Calculated properties

Formula; Symmetry; Case; Method; Remark; Result
gaseous Mo(OAc)3⁺; -; triplet, cation of: tris(acetato)molybdenum; ωB97X-D3(BJ); -; "Hirshfeld atomic charge of Mo 0.93 e; least positive Hirshfeld charge on one acetato ligand 0.02 e; most positive Hirshfeld charge on one acetato ligand 0.03 e; Mo Hirshfeld spin population 1.72; lowest Hirshfeld spin population on one acetato ligand 0.08; highest Hirshfeld spin population on one acetato ligand 0.10"
5-atom Pd cluster on the Co(0001) surface; -; lowest form found, unreacted with the surface; RPBE; "the same calculation in r2SCAN+rVV10 missed its lab check; a larger cell may hold a lower, longer shape"; "energy gain per atom on clustering of isolated adatoms (positive if clustering is favorable) 0.21 eV; energy cost of splitting off one atom as an isolated adatom 0.39 eV; E_b = (E_slab + n E_atom − E_cluster/slab)/n 3.05 eV; fragmentation energy into adsorbed clusters of 3 and 2 atoms 0.35 eV"
polar orthorhombic ZrO2 doped with 6.25% Al (cation-site basis) with both compensating (1.56%) and uncompensated (1.56%) vacancies on the O sites; -; stress-free, one quasi-random Zr30Al2O62 cell, single domain, axis 1 the long one and 3 along the polarization as counted from fluorite; GGA-PBEsol; "not checked against measurements; uncertain, as one strain is very soft"; "piezoelectric tensor component d33 -2.7 pm/V; piezoelectric tensor component d31 -3.3 pm/V; piezoelectric tensor component d32 -2.5 pm/V; piezoelectric tensor component d15 -7.9 pm/V; piezoelectric tensor component d24 13.3 pm/V"
tricarbonyl(2,3-dimethylbutadiene)ruthenium adsorbed on bare RuAl(110); -; coverage 1.00 per nm², reacted: split into RuC8H10O2 (on Al and Ru) and CO (on Ru), 1 Ru-C bond opened; rev-vdW-DF2; "the same calculation in r2SCAN+rVV10 missed its lab check; other products may be lower"; reaction energy for chemisorption from the gas, with reaction at the surface (negative = exothermic) -4.10 eV
the aqueous cleavage of the Si-O bond of Si(OH)3-OH by water; -; 3 further explicit waters, in pure water, an alternative to the lowest path found, associative path; DLPNO-CCSD(T)/CBS//B3LYP-D4 plus ωB97M-V/SMD solvation; this method missed its lab check; ΔG‡(25 °C, largest rise from reactants or any earlier minimum) 101.6 kJ mol⁻¹
β-Si3N4; P63/m; O on N's site next to O on N's site, charge 0, on the N site with 3 Si at 1.73 to 1.74 Å, atom: O with 2 Si at 1.61 to 1.62 Å, part of the defect; PBEsol ΔSCF on r2SCAN geometries; such values missed their lab check; ΔE_B(O 1s) relative to O_N (q = +1) -2.45 eV
Ru–acac bond cleavage on Ru(10-15) (Ru(acac)(CO)2* → Ru(CO)2* + acac*); -; acac: acetylacetonate; rev-vdW-DF2; "this method missed its lab check; the barrier may be far too high, as the path may not begin at the reactant's lowest pose; DFT didn't follow the whole path"; activation energy (E_a) relative to the adsorbed reactant state 0.84 eV
dissociation of Rh(O)H⁻ into RhO⁻ and H in the gas phase; -; -; ωB97M-V//ωB97X-D3(BJ); "not checked against measurements; a ground state's spin is unsure"; dissociation energy at 0 K 3.01 eV
cyclo[CH2CH2CH2CHCHCH] adsorbed on Mo/Si-terminated tetragonal MoSi2(110); -; -; rev-vdW-DF2; this method missed its lab check; E_form using CH4 gas and H2 gas as references 4.44 eV
iridium; -; substitutional hafnium dopant; r²SCAN; the same calculation in PBEsol missed its lab check; "relaxation volume 4.7 Å³; rate of change of formation energy with (111) in-plane biaxial tensile strain -165 meV/%; slope of defect formation energy vs. axial tensile strain, uniaxial stress in the [100] direction -49 meV/%"
gas-phase reaction Cu(dmap)2 → Cu(CH3N(CH2)CH2CH(CH3)O) + Hdmap; -; Hdmap: 1-dimethylamino-2-propanol, dmap: 1-dimethylamino-2-propoxide; RPBE//PBE0-D3(BJ); the same calculation in ωB97M-V missed its lab check on main-group barriers; one-step enthalpy of activation, 298 K 166.7 kJ mol⁻¹
first intermediate in the aqueous cleavage of the Si-Si bond of SiH2(OH)-Si(SiH3)2GeH3 (a cluster model of SiGe) by F⁻; -; "3 further explicit waters, etchant at 1 mol/L, associative path; at this point: adduct"; B3LYP-D4/C-PCM; -; "d(Si–Si) for the bond to the leaving group 2.375 Å; new Si–F bond length 1.850 Å; entering group–reaction centre–leaving group bond angle 86 degrees"
CH2NH2* → CH2* + NH2* on the Si-terminated C49-TiSi2(021) surface (a < c < b); -; -; harmonic transition-state theory on optB88-vdW//rev-vdW-DF2; the same calculation in rev-vdW-DF2 missed its lab check on barriers; "log10 of the forward rate coefficient in s⁻¹ at 200 °C -1.7; log10 of the forward rate coefficient in s⁻¹ at 300 °C 0.9; log10 of the forward rate coefficient in s⁻¹ at 400 °C 2.8; log10 of the backward rate constant in site⁻¹ s⁻¹ at 300 °C and unit coverages -7.5"
Si28B6P4O75 model of BPSG with three B and two P for every 14 Si; -; reaction P-O + H2 → P-H + H-O of one molecule with one P-O bond, at one 1.56 Å bond picked as typical, with the attacked P bonded to 4 O, and the leaving O to 1 P and 1 Si at an angle of 147° to the bond, in the product; r2SCAN+rVV10; the glass is a bond-switching model; "d(P–O) between the attacked and leaving atoms 3.24 Å; P···H separation of the attacked centre and the guest molecule's attacking atom 1.39 Å; interatomic distance between the reacting molecule's attacking H and the migrating H 3.71 Å; r(leaving O···transferred H) 0.99 Å"
Si dangling bond (backed by two O and one Ge) with added OH near the interface of SiO2 on Ge(001); -; 1.1 Å into the amorphous SiO2 from interface 2; r²SCAN; "one site in one model; the site was built around H, so may be tight; a lower structure may be missing; not checked against measurements"; "passivation reaction energy (negative if exothermic) exchanging atoms with O2 molecules and H2 molecules (Fermi level at mid-gap of Ge) -4.27 eV; passivation energy with H2O, releasing 1/2 H2 (negative if exothermic, Fermi level at Ge midgap) -1.79 eV"
the gas-phase dissociative ionization e⁻ + AlH2(SMe) → AlH(SMe)⁺ + H + 2 e⁻; -; -; r2SCAN-D4//ωB97X-D3(BJ); not checked against measurements; thermochemical threshold at 0 K 10.44 eV
In2O3 in the amorphous state; -; O atom (neighbours In at 2.15 Å (which has 6 O), In at 2.15 Å (5 O), In at 2.22 Å (6 O), In at 2.60 Å (5 O)), defect-free, quenched sample 1, 1 eV broadening, energy scale calibrated to ZnO's measured peak; LAK with a full core hole on r2SCAN geometries; "such values missed their lab check; a learned potential made the glass"; "O K-edge XANES onset energy at σ = 0.25 Mb 531.21 eV; center of mass of the O K-edge XAS spectrum between 528 and 548 eV 537.78 eV; O K-edge XAS peak position (1st of 3 peaks) 532.8 eV; energy of the 2nd of 3 maxima in the oxygen K-edge X-ray absorption spectrum 536.9 eV; position of the 3rd of 3 oxygen K-edge X-ray absorption peaks 539.5 eV"
Al-doped Si3Ge (P-4m2, 6.25% of Ge sites substituted, 7.5×10²⁰ cm⁻³); -; ordered alloy, periodic array of neutral dopants, at the undoped r2SCAN lattice, no spin-orbit coupling; HSE06 on r2SCAN geometries; not checked against measurements; "energy shift of the top of the valence band on doping, with the cores of the host atoms lined up 0.141 eV; spectral weight retained by the valence band edge 97 %; atom-projected weight of Al at the valence band edge E_V 2.3 %; shift of the conduction band minimum on doping, referenced to the host atomic cores 0.075 eV; Bloch character retained by the conduction band edge 96 %; fraction of the conduction band edge state on aluminum 1.4 %"
bare wurtzite ZnO(10-10); -; ordered monolayer of the phosphonic acid C12H27O3P (R-PO(OH)2 → RPO3H* + H*, R = dodecyl, H* on a surface anion), 3.98 molecules per nm², 2 per cell; rev-vdW-DF2; "not checked against measurements; a proton has passed between the heads, so the equation gives their average form"; "per-molecule reaction energy ΔE_r (from the uncoated surface and gaseous reactant, ΔE_r < 0 favorable) -3.79 eV; reaction energy per unit area relative to the uncoated surface and gas-phase molecules (negative = favorable) -15.1 eV/nm²"
gas-phase reaction Zr(NMe2)3(OMe) → ZrH(NMe2)3 + HCHO; -; -; CCSD(T)//PBE0-D3(BJ); not checked against measurements; 298 K reaction enthalpy 248.3 kJ mol⁻¹
clean (111) surface of aluminum; -; "surface Al atom (bonded to 3 Al, and to 2 F of the adsorbate; 1.3 Å above the adsorbate-free surface's top heavy atom) beside the adsorbed product of the step MoF6 → MoF5* + F*, coverage 0.91 per nm²"; r2SCAN ΔSCF on r2SCAN+rVV10 geometries; "its lab check passed, but had no case like this; the product may have lower forms"; "Al 2p3/2 core-electron binding energy (CEBE) from E_F on a scale anchored to one measured line 73.89 eV; Al 2p3/2 chemical shift referenced to the substrate's own Al 2p3/2 line 1.24 eV; Al 2p3/2 core-level shift excluding final-state screening, relative to the same line of the substrate 1.04 eV; final-state (screening) contribution to the Al 2p3/2 binding energy shift from the substrate line 0.20 eV"
3C-SiC; F-43m; Ge on C's site; HSE; a charge may not be stable; "(2+/1+) defect level above the top of the valence band 0.01 eV; (2+/1+) defect level below the bottom of the conduction band 2.22 eV"
B2 PdSc; -; (110) top surface, current in that plane and perpendicular to [001], single crystal with fully diffuse surfaces; r2SCAN + a Boltzmann size-effect model; "not checked against measurements; its bulk resistivity comes from a calculation that missed its lab check"; "square-wire resistivity at 295 K and 5 nm linewidth 26.6 μΩ cm; square-wire resistivity at 295 K and 10 nm linewidth 18.1 μΩ cm; square-wire resistivity at 295 K and 20 nm linewidth 13.9 μΩ cm"
isolated slab with 7 metal-atom layers built from bulk P21/c ZrO2 in the (110) orientation; -; bare; r2SCAN+rVV10; not checked against measurements; mean cation Bader charge Q_B in cation layer 7 from the higher-vacuum-level side 2.60 e